rev-vdW-DF2 gives orthorhombic ScPb<sub>2</sub>TaO<sub>6</sub> [Amm2, orthorhombic] a hole conductivity effective mass (directional harmonic mean) of 0.584 m_e. RPBE gives rock-salt ZnO [Fm-3m, cubic] (remark: doubtful) a hole conductivity effective mass (directional harmonic mean) of 0.799 m_e. In the lab, ZnO (P63mc) shows a hole mass of 0.59 m_e (overall value). GGA-PBEsol predicts that orthorhombic YScGaN<sub>3</sub> [Imm2, orthorhombic] ((001) biaxial strain, ε = +1.5%) has a hole conductivity effective mass (directional harmonic mean) of 0.468 m_e, an energy relative to the unstrained structure of 6.401 meV atom⁻¹ and a mean biaxial stress (tension positive) of 5.848 GPa. r²SCAN gives TaNbO5 [Pm] (+2% biaxial strain in the (001) plane, other dimensions held) (remark: doubtful) a hole conductivity effective mass (directional harmonic mean) of 2.217 m_e. LDA gives monoclinic Y<sub>2</sub>ScInN<sub>4</sub> [Cm, monoclinic] (-2.25% [100] uniaxial strain) a hole conductivity effective mass (directional harmonic mean) of 0.592 m_e. LDA predicts that rhombohedral Sc<sub>2</sub>InAlO<sub>6</sub> [R3, rhombohedral] (under biaxial strain of +2% in the (0001) plane, other dimensions fixed) (remark: doubtful) has a hole conductivity effective mass (directional harmonic mean) of 1.345 m_e. GGA-PBE predicts that ZrSi2O6 [C222] (-2% uniaxial strain along [100]) (remark: doubtful) has a hole conductivity effective mass (directional harmonic mean) of 2.027 m_e. GGA-PBEsol predicts that Sc2InGaO6 [R3] (+3% shear strain between [0001] and [11-20]) (remark: doubtful) has a hole conductivity effective mass (directional harmonic mean) of 1.922 m_e. GGA-PBE gives tetragonal CdSc<sub>2</sub>Te<sub>4</sub> [I-4, tetragonal] (-1.5% [001] uniaxial strain) (remark: doubtful) a hole conductivity effective mass (directional harmonic mean) of 2.653 m_e. LDA predicts that monoclinic Tl<sub>3</sub>AsSe<sub>2</sub>S [Cm, monoclinic] (+0.8% [001] uniaxial strain) (remark: doubtful: the gap is so narrow that the bands may be inverted) has a hole conductivity effective mass (directional harmonic mean) of 0.252 m_e. GGA-PBE gives trigonal CdZn<sub>5</sub>S<sub>3</sub>Se<sub>3</sub> [P3m1, trigonal] ([1-100], [11-20] shear strain component = +0.75%) a hole conductivity effective mass (directional harmonic mean) of 0.356 m_e, an energy relative to the unstrained structure of 0.121 meV atom⁻¹ and a shear component of the stress tensor of 0.225 GPa. GGA-PBEsol gives orthorhombic GaSc<sub>7</sub>N<sub>8</sub> [Pmm2, orthorhombic] a hole conductivity effective mass (directional harmonic mean) of 2.275 m_e. rSCAN predicts that KAlSnO4 [P31c] (remark: doubtful) has a hole conductivity effective mass (directional harmonic mean) of 2.872 m_e. LDA predicts that trigonal Ca<sub>2</sub>NF [P-3m1, trigonal] (remark: doubtful) has a hole conductivity effective mass (directional harmonic mean) of 4.393 m_e. LDA predicts that triclinic SiO<sub>2</sub> [P1, triclinic] ((001) biaxial strain, ε = +1%) (remark: doubtful) has a hole conductivity effective mass (directional harmonic mean) of 4.693 m_e. vdW-DF-C09 predicts that monoclinic MgHg<sub>3</sub>S<sub>4</sub> [Pm, monoclinic] has a hole conductivity effective mass (directional harmonic mean) of 0.181 m_e.